Within r²SCAN, B on Si's site next to Mg on Si's site in alpha-quartz SiO2 [P3221] (charge 0, C1 symmetry, local vibrational mode: the 3rd highest of 4, in a phonon gap) (remark: its lab check passed, but had no case like this; may lie within the host's longitudinal optical band) is found to have a harmonic wavenumber of 911 cm-1 and a harmonic wavenumber (¹⁰B in place of ¹¹B at the defect's B) of 917 cm-1.
Cl_i-C_Si in diamond cubic Si [Fd-3m, no. 227] (charge -1, Cs but nearly C3v symmetry, local vibrational mode: the 2nd highest of 3) was studied in RPBE at r²SCAN's lattice, where its harmonic wavenumber (64-site cell, one k-point) equals 682 cm-1.